Relaxed structures from a DFT study of the aqueous oxidation of the Si-Ge bond of Si(OH)3-GeH3 (a cluster model of SiGe) by H2O2 with HCl; 3 further explicit waters, its parts already together, multistep oxidation

They can include metastable forms and fragments. Learned potentials proposed many of the starting structures.

The reactants' complex (1 Cl, 1 Ge, 15 H, 8 O and 1 Si atoms, singlet), relaxed in B3LYP-D4 in a continuum of water:
26
pbc="F F F"
O -2.343 0.526 -0.71
Si -1.556 0.762 0.713
O -0.716 2.173 0.774
O -0.473 -0.502 0.842
Ge -3.161 0.766 2.464
O 2.092 -0.064 1.652
O 2.937 0.139 0.511
Cl 1.554 2.127 -1.343
O -0.41 0.135 -2.714
O 2.634 -2.157 -0.994
O 0.122 -1.926 -1.249
H -1.796 0.403 -1.52
H 0.029 2.271 0.129
H 0.42 -0.307 1.222
H -3.948 -0.56 2.474
H -2.462 0.924 3.828
H -4.163 1.924 2.295
H 2.328 0.672 2.247
H 2.432 0.791 -0.061
H -0.479 0.173 -3.681
H 2.845 -1.386 -0.414
H 0.264 0.809 -2.448
H 2.894 -2.945 -0.491
H 1.149 -2.07 -1.171
H -0.156 -1.455 -0.391
H -0.038 -1.222 -1.964

The products' complex (1 Cl, 1 Ge, 15 H, 8 O and 1 Si atoms, singlet), relaxed in B3LYP-D4 in a continuum of water:
26
pbc="F F F"
O 1.428 0.515 -0.117
Si 1.654 -0.593 1.066
O 1.107 -2.033 0.528
O 3.239 -0.746 1.451
Ge 1.551 2.348 -0.119
O -1.629 -2.211 0.331
O 0.973 -0.114 2.471
Cl -2.124 -0.076 2.513
O -1.879 -0.575 -1.67
O -2.364 1.463 -0.195
O 0.516 -0.388 -2.504
H 0.947 -0.049 -1.678
H 0.135 -2.167 0.418
H 3.88 -0.872 0.736
H 0.347 2.863 0.68
H 1.487 2.704 -1.607
H 2.893 2.695 0.538
H -2.117 -3.046 0.411
H -1.905 -1.644 1.096
H -0.014 -0.07 2.519
H -1.83 -1.299 -0.961
H -2.07 0.288 -1.14
H -1.659 2.129 -0.236
H -2.287 1.064 0.709
H -0.926 -0.488 -2.067
H 0.647 0.304 -3.171

The products' complex (1 Cl, 1 Ge, 15 H, 8 O and 1 Si atoms, singlet), relaxed in B3LYP-D4 in a continuum of water:
26
pbc="F F F"
O -1.062 -1.9 1.103
Si -1.7 -0.407 0.936
O -1.133 0.67 2.018
O -3.303 -0.48 1.268
Ge -1.754 1.676 -1.462
O 2.194 -1.01 -1.089
O -1.445 0.081 -0.606
Cl 1.993 -2.289 1.63
O -0.014 -1.588 -2.181
O 1.574 0.765 2.192
O 2.142 1.436 -0.389
H -0.092 -2.022 1.242
H -0.154 0.762 2.127
H -3.886 -0.933 0.641
H -1.486 1.345 -2.932
H -0.753 2.682 -0.877
H -3.213 2.052 -1.172
H 2.169 -1.488 -0.201
H -0.626 -1.006 -1.662
H -0.082 -1.287 -3.101
H 2.009 1.136 2.976
H 1.309 -1.253 -1.582
H 1.821 -0.191 2.167
H 1.945 1.335 0.576
H 2.166 0.003 -0.863
H 1.382 1.913 -0.759

An intermediate (1 Cl, 1 Ge, 15 H, 8 O and 1 Si atoms, singlet), relaxed in B3LYP-D4 in a continuum of water:
26
pbc="F F F"
O -1.439 -0.452 0.555
Si -0.522 -1.284 -0.584
O -1.79 -0.485 -1.944
O -1.15 -2.723 -1.115
Ge 1.333 -0.235 -1.69
O 0.002 -2.711 1.658
O 0.614 -1.889 0.619
Cl -1.693 2.492 -2.085
O -0.172 1.33 1.993
O 1.998 -0.019 2.099
O 0.086 3.238 0.334
H -2.311 -0.128 0.281
H -1.736 -0.859 -2.84
H -0.758 -3.51 -0.707
H 2.613 -1.091 -1.58
H 1.643 1.142 -1.068
H 1.038 -0.02 -3.189
H -0.34 -2.045 2.283
H 1.647 -0.773 1.565
H -1.759 0.521 -2.042
H -0.735 0.654 1.495
H -0.039 2.122 1.333
H 0.738 0.861 2.114
H 2.205 -0.389 2.971
H -0.471 3.004 -0.455
H 0.998 3.25 -0.001
